Formula, Symmetry, Case, Theory, Remark, Defect formation energy [eV]
Hf3Al2Sr3O12, No. 146, "neutral aluminum vacancy defect (site 1 of 2), 40-atom cell, from the pure elements", MACE-MPA-0 (machine-learned potential), -, 9.1
VIrRh2, P4/mmm, "neutral C interstitial, 32-atom cell, from the pure elements", SevenNet-l3i5 (machine-learned potential), -, 1.7
Cu4Pt3, No. 146, "neutral boron interstitial, 28-atom cell, Pt-rich", DFT-LDA, doubtful: it includes the strain energy of another functional's geometry, -0.2
Al2PAs, R-3m, "neutral As-on-P antisite, 32-atom cell, from the pure elements", DFT (r2SCAN), -, 0.3
ZrHf2Ba3O9, No. 164, "neutral barium vacancy defect (site 1 of 2), 45-atom cell, from the pure elements", hybrid DFT (HSE06), doubtful: it includes the strain energy of another functional's geometry, 10.4
Al6GaYN8, No. 111, "neutral copper interstitial, 32-atom cell, from the pure elements", AM05, doubtful: it includes the strain energy of another functional's geometry, 5.2
InZnNiTi, No. 216, "neutral titanium-on-nickel antisite, 32-atom cell, from the pure elements", DFT (r2SCAN), -, 0.9
Sc3Te4, No. 65, "neutral scandium vacancy defect (site 2 of 2), 28-atom cell, Sc-rich", r2SCAN+SOC, doubtful: it includes the strain energy of another functional's geometry, 1.6
Sn2GaAu7Sb2, No. 139, "neutral tin-on-gold antisite (6-fold site), 24-atom cell, from the pure elements", DFT (r2SCAN), doubtful, 0.6
PdSrSb, No. 194, "neutral strontium-on-antimony antisite, 24-atom cell, from the pure elements", hybrid DFT (HSE06), doubtful: it includes the strain energy of another functional's geometry, 2.0
Sn3Ge7Si2, No. 8, "neutral tin vacancy defect (site 2 of 3), 36-atom cell, from the pure elements", DFT (PBEsol), -, 2.1
In3MoZr4, No. 123, "neutral molybdenum self-interstitial, 32-atom cell, from the pure elements", DFT-LDA, doubtful: it includes the strain energy of another functional's geometry, 1.9
RhV8, No. 139, "neutral vanadium vacancy defect (next to 2 Rh and 6 V), 27-atom cell, Rh-rich", DFT (r2SCAN), -, 2.9
V6RhCu, Pm-3, "neutral Rh vacancy, 32-atom cell, from the pure elements", BLYP, doubtful: it includes the strain energy of another functional's geometry, 3.3
Pd13In3, Amm2, "neutral Pd vacancy (site 4 of 7), 32-atom cell, Pd-rich", DFT (r2SCAN), -, 1.4
Pd5Nb4, No. 139, "neutral palladium vacancy defect (next to 4 Nb and 8 Pd), 27-atom cell, Pd-rich", hybrid DFT (HSE06), doubtful: it includes the strain energy of another functional's geometry, 2.2